Computed values

When Sn2SiS4 [P21] is calculated with r²SCAN, the electronic dielectric constant is 7.48. When Br3NaSn [P63, hexagonal] is calculated with r²SCAN, the electronic dielectric constant is 4.34. When BiCl3FRb [Pmma, orthorhombic] is calculated with r²SCAN, the electronic dielectric constant is 3.38. When Br2ClKMg [Cmcm, orthorhombic] is calculated with r²SCAN, the electronic dielectric constant is 2.98.